| Formula | Symmetry | System | Theory | Remark | Result |
|---|---|---|---|---|---|
| β-Sn (503)[010] symmetric tilt grain boundary | - | - | RPBE | the same calculation in r2SCAN missed its lab check; may depend on the cell's size; the boundary is a wide layer; sensitive to the k-points | grain boundary energy 0.161 J/m² |
| hydroxylated (101) face of α-cristobalite (SiO2) bearing 4.9 Q³ silanols per nm² | - | etch step (*O)2Si(OH)2 + H2O(g) + NH3(g) → (*O)Si(OH)3 + *OH + NH3(g) (H2O breaking the Si-O back bond, with NH3 as the proton's relay; once the site has reacted with 1 H2O), A_cell = 1.63 nm² | HSE06-D3(BJ)//r2SCAN+rVV10 | r2SCAN+rVV10 missed its lab check on barriers; a better way to the gas may need less; a higher saddle may lie on the way; the saddle covers only a later part of the step | overall barrier (largest rise from any state to a later one, desorption included) 1.26 eV |
| Si vacancy defect near the (001) Si/Si3N4 interface | - | d = 9.3 Å into Si from interface 2, 4 bonded Si neighbours | HSE06 | one site in one model; a nearby site is lower; a lower state of another sort isn't counted; the defect moves or rebonds away from this site; this method missed its lab check; includes rebonding | vertical level above valence band of Si (charge 0 to -1) 1.00 eV; relaxation energy after the vertical transition (charge 0 to -1) 0.31 eV; vertical level above valence band of Si (charge -1 to 0) 0.37 eV; relaxation energy after the vertical transition (charge -1 to 0) 0.33 eV; mass-weighted displacement ΔQ between the charge states (0/-1) 9.1 amu^½ Å |
| tetragonal pentamolybdenum trisilicide | I4/mcm | Mo vacancy, Wyckoff multiplicity 4, site symmetry -42m | r2SCAN + dilute-defect thermodynamics | this method missed its lab check on diffusion in compounds | effective (Arrhenius) formation energy at 300 °C (stoichiometric crystal) 1.12 eV; effective (Arrhenius) formation energy at 300 °C (0.2 at.% excess Mo) 1.55 eV; effective (Arrhenius) formation energy at 300 °C (0.2 at.% excess Si) 0.48 eV |
| β-Si3N4(0001) with NH2 and NH coverages of 6.0 and 6.0 nm⁻² | - | band of the scissor of NH2 bonded to Si (7 modes per cell) at the reacting site before the step N-H* + MoF6 → N-MoF5* + HF, 1.5 nm² per periodic cell | r2SCAN+rVV10 | such values missed their lab check in r2SCAN+rVV10 | harmonic wavenumber of the band's lowest mode 1521 cm-1; harmonic wavenumber of the band's highest mode 1538 cm-1; harmonic wavenumber (as seen by a field normal to the surface) 1538 cm-1; harmonic wavenumber (as seen by a field parallel to the surface) 1523 cm-1 |
| Si vacancy near the interface of SiO2 on Si(001) under 1.5% biaxial tension | - | interface 1, 2.1 Å deep in Si, site with Si coordination number 4, μ_e at the VBM of Si, Si as the atomic reservoir | r2SCAN | one site in one model; a lower state of another sort isn't counted; not checked against measurements | formation energy (charge -1) 2.86 eV |
| amorphous In-Zn-O with In:Zn = 1:3 | - | O atom (bonded to 1 In and 3 Zn; 3.02 Å from the defect) at an O vacancy holding one H (charge +1; as H on metal; the missing O was bonded to 2 In and 2 Zn; nearest metals In at 2.1 Å, Zn at 2.2 Å, In at 2.5 Å, Zn at 2.7 Å and Zn at 2.7 Å) | LAK on r2SCAN geometries | such values missed their lab check; a learned potential made the glass | quadrupole coupling C_Q of ¹⁷O 1.05 MHz |
| gas-phase reaction Ir(C5Me5)(C2H4)2 → Ir(C5Me5)(C2H4) + C2H4 | - | - | PBE0-D3(BJ) | - | Ir-C distance to the leaving ligand in the reactant 2.106 Å; total Wiberg-Mayer bond order to the leaving ligand 1.14; Bader charge on the leaving ligand in the reactant -0.23 e; electronic dissociation energy to unrelaxed fragments 347 kJ/mol |
| amorphous TiO2 surface bearing 4.1 OH groups per nm² | - | TiCl4 adsorbed on a full inhibitor layer of bis(dimethylamino)dimethylsilane (bound by SiMe2(NMe2)2 + H* → SiC4H12N* + C2H7N; 2.0 per nm²), at a gas pressure of 10 Pa, in a 1.46 nm² simulation cell | transition-state theory on HSE06-D3(BJ)//r2SCAN+rVV10 | not checked against measurements; one patch of a glass that a learned potential made; with estimated vibrations | log10 of the equilibrium fractional coverage by the intact molecule, ignoring reactions (250 °C) -5.7 |
| amorphous phase of InGaZnO4 (270 K/ps quench) | - | Zn atom (bonded to 3 O; to 4 O without the defect; 2.43 Å from the defect) at an O vacancy holding one H (charge -1; as H on metal; the missing O was bonded to 1 In, 1 Ga and 2 Zn; nearest metals Ga at 1.9 Å, Zn at 2.4 Å, Zn at 2.5 Å, In at 2.9 Å and Ga at 3.4 Å) | LAK on r2SCAN geometries | such values missed their lab check; a learned potential made the glass; it may ionize in a larger cell; metals trap two of the electrons, and in HSE06 such forms are almost never as stable as charge +1 | quadrupole coupling C_Q of ⁶⁷Zn 60.0 MHz |
| bare Ru(0001) surface | - | reaction SiH2* → SiH* + H* (further dissociation; following SiH4 → SiH3* + H* and then SiH3* → SiH2* + H*; the grafted Si is bonded to three Ru of the surface), in-plane supercell area 1.01 nm² | r2SCAN+rVV10 | not checked against measurements; a ligand had already left the adsorbed group, unlike in the equation; the saddle may be that of another motion; the starting fragment isn't quite the equation's | activation barrier 0.55 eV; reverse barrier 0.37 eV |
| bare Mo(110) surface | - | reaction MoOCl4 → MoOCl4* (between the inhibitors) at a full inhibitor layer of butanal (bound by butanal → C4H7O* + ½ H2; 5.9 per nm²), less one molecule per cell,, in-plane cell area 1.54 nm² | rev-vdW-DF2//r2SCAN+rVV10 | not checked against measurements; the adsorbed precursor is ionized, so this holds only at about one per cell; the top may be a constrained point on the way into the layer | activation barrier (from the adsorbed state) 0.79 eV |
| organosilicate glass (SiCOH) with CH2 as a quarter of its bridges (modelled as Si32C16O48H32) | - | reaction Si-O + H2O → Si-OH + H-O of one molecule with one Si-O bond, at one 1.63 Å bond picked for a low transition state, with the attacked Si bonded to 3 O and 1 C, and the leaving O to 2 Si at an angle of 138° to the bond, in the product | r2SCAN+rVV10 | the glass is a bond-switching model | distance from the attacked Si to the leaving O 3.61 Å; distance from the attacked Si to the molecule's O 1.63 Å; distance from the molecule's O to the transferred H 1.60 Å; distance from the leaving O to the transferred H 0.98 Å |
| self-trapped holes (a peroxide at charge +2) in amorphous In-Ga-Zn oxide (In:Ga:Zn = 1:1:2) | - | on atoms within a few Å of an O site at the top of the valence band, originally bonded to Zn at 1.88 Å, Zn at 1.90 Å, Zn at 1.91 Å, Fermi level at the conduction band minimum, against the perfect film | r2SCAN | a learned potential made the glass; not checked against measurements, and a related check on crystals missed; a single hole may be bound too weakly; one site in one model; the holes would rather be in the valence band | formation energy (charge +1) 1.46 eV |
| reaction MoH2Cp2* → MoH2(Cp)* + (Cp)* on Si-terminated hexagonal MoSi2(10-11) | - | - | optB88-vdW//rev-vdW-DF2 | the same calculation in rev-vdW-DF2 missed its lab check; DFT didn't follow the whole path | activation barrier from the adsorbed reactant 1.22 eV; energy of the transition state relative to the gas-phase reactant -0.13 eV |
| (110)-oriented silicon with hydrogen surface termination outside the reaction site | - | band of the Si-Si stretch of SiH2 bonded to two Si (mixed with the Si-Si stretch of SiH3 bonded to Si; motion of the slab's own bonds; one mode per cell) at the reacting site after the step Si2H6(g) → Si2H5* + H* (at two bonded surface atoms (bare Si and bare Si)), 1.3 nm² per periodic cell | rev-vdW-DF2 | the product may have lower forms | harmonic wavenumber 471 cm-1 |
| gas-phase dissociative electron attachment e⁻ + GaF3(NCMe) → GaF3⁻ + MeCN | - | NCMe: acetonitrile | ωB97M-V//ωB97X-D3(BJ) | not checked against measurements | thermochemical threshold energy at 0 K -0.70 eV |
| Si36N22C28H54 model of a-SiCN:H at 39 at% H | - | one N2 molecule, in the limiting constriction of one cell, whose centre lies 1.94 Å from the nearest atom of the undistorted network, shortest contact 2.20 Å for N···H | r2SCAN+rVV10 | not checked against measurements; the glass is a bond-switching model; a lower path may be missing | barrier to permeation (highest point of the easiest path through the glass, relative to the free gas) 0.50 eV; barrier to diffusion (highest point of the easiest path through the glass, relative to the lowest site) 0.65 eV; zero-point correction to the barrier to permeation 0.04 eV |
| SiH3Cl adsorbed on the Si/Ti-terminated Ti5Si3(0001) surface | - | - | r2SCAN+rVV10//rev-vdW-DF2 | the same calculation in rev-vdW-DF2 missed its lab check; run without spin, with rev-vdW-DF2's change with spin added; the program warned about an electronic state | adsorption energy (negative if bound) -2.79 eV; formation energy (against SiH4(g), HCl(g) and H2(g)) -3.58 eV |
| gaseous AlH2(NH2) | - | - | PBE0-D3(BJ) | - | Al-H distance (centre to ligand) 1.582 Å; Al-N distance (centre to ligand) 1.766 Å; intrinsic atomic orbital charge on the central Al 0.87 e; Bader charge on the central Al 2.29 e |
| corundum (aluminum oxide) | - | Si-on-Al substitution complexed with the O vacancy, charge -2, spin 1/2, about C1 symmetry, nucleus: Si with 1 O at 1.90 Å, part of the defect and with the most spin | HSE06 | the isotropic part lacks core polarization | principal ²⁹Si hyperfine value (smallest in size) -682 MHz; principal ²⁹Si hyperfine value (middle in size) -697 MHz; principal ²⁹Si hyperfine value (largest in size) -911 MHz |
| C | Fd-3m | vacancy on C's site, charge +2, no free-carrier scattering, 1e20 defects/cm³ | r2SCAN + T-matrix and Boltzmann transport | this method missed its lab check on dopants that give free carriers; a lower structure may have been missed; this charge state may not be the stable one | lattice thermal conductivity at 200 K 1300 W/(m K); lattice thermal conductivity at 400 K 483 W/(m K); lattice thermal conductivity at 600 K 386 W/(m K) |
| one Ni atom on suspended single-layer 1H-WS2 with a vacancy cluster of one W plus three nearest-neighbour S atoms, cut from the top face | - | adsorption geometry, approach from the underside | r2SCAN+rVV10 | this method missed its lab check | height above the sheet's mid-plane -0.41 Å |
| amorphous In-Ga-Zn-O (In:Ga:Zn = 3:1:1) | - | O atom (bonded to 4 In at 2.18 to 2.30 Å), pristine, quenched model 2 | LAK on r2SCAN geometries | such values missed their lab check; a learned potential made the glass | quadrupole coupling C_Q of ¹⁷O 2.35 MHz |
| C_ad on free-standing ML 2H-MoTe2 | - | - | HSE06 | - | most stable charge with Fermi level in mid gap 0.00 e; highest stable charge 1 e; lowest stable charge 0.00 e |
| gaseous Ta(NEtMe)⁺ | - | quartet, rearranged, cation of: (ethylmethylamido)tantalum | B2GP-PLYP-D3(BJ)//ωB97X-D3(BJ) | the doublet is spin-contaminated, so the true gap may differ much; a ground state's spin is unsure | electronic energy of the doublet relative to the quartet 0.13 eV |
| clean TiN(100) surface | - | reaction Ru(dmbd)(CO)3 → Ru(dmbd)(CO)2* + CO* (Ru(dmbd)(CO)3 = tricarbonyl(2,3-dimethylbutadiene)ruthenium) at a full inhibitor layer of pyridine (bound by pyridine → C5H4N* + ½ H2; 4.5 per nm²), less one molecule per cell,, in-plane cell area 1.78 nm² | optB88-vdW//r2SCAN+rVV10 | not checked against measurements; its electronic state is in doubt | activation barrier (from the adsorbed state) 1.46 eV |
| an O vacancy near the interface of amorphous HfO2 on amorphous In3GaZn2O8 | - | 6.4 Å into the amorphous In3GaZn2O8 from interface 1, at a site bonded to 1 Ga + 2 In + 1 Zn | HISS | one site in one model; one charge is only metastable; the glass itself may hold the carrier; a lower structure may be missing; the same calculation in HSE06 missed its lab check | transition level above valence band of amorphous In3GaZn2O8 (+2/0) 3.53 eV |
| Ti(CH3)Cl3(ads) → TiCl3(ads) + CH3(ads) on γ-TiAl(110) with Al termination | - | - | harmonic transition-state theory on RPBE//rev-vdW-DF2 | may include the slab's own magnetism | log10 of the backward rate constant in s⁻¹ (300 °C, per site at unit coverages) 7.7 |
| isolated system of one neutral potassium atom and one neutral strontium atom | - | lowest electronic state found, head-on collision, vs. center-of-mass energy | scalar-relativistic ωB97M-V | not checked against measurements | distance of closest approach (at 1000 eV) 0.550 Å; distance of closest approach (at 3000 eV) 0.3767 Å |
| amorphous In-Ga-Zn-O (In:Ga:Zn = 4:2:3) | - | Ga atom (neighbours O at 1.81, 1.87 and 1.93 Å; H at 1.56 Å; nearest metal Zn at 2.87 Å; 1.56 Å from the defect) at an O vacancy holding one H (charge +1; as H on metal; the missing O was bonded to 1 In, 1 Ga and 1 Zn; nearest metals Ga at 1.9 Å, Zn at 2.3 Å, In at 2.6 Å, Zn at 3.0 Å and In at 3.5 Å) | r2SCAN ΔSCF | not checked against measurements; a learned potential made the glass; without the cell's charged background, about 0.2 eV higher per unit of positive charge | core-level Ga 2p binding-energy shift (relative to its element's mean in the defect-free film) 0.21 eV |
| free-standing (110) slab of monoclinic (P21/c) HfO2 with 8 cation layers | - | O → NH substitution, 3 per 38 Å² on each side | one-shot HSE06 on r2SCAN+rVV10 orbitals and geometries | not checked against measurements; sensitive to the arrangement of H | change in ionisation energy from the bare film (from the bulk band edge, mean of both faces) -0.81 eV |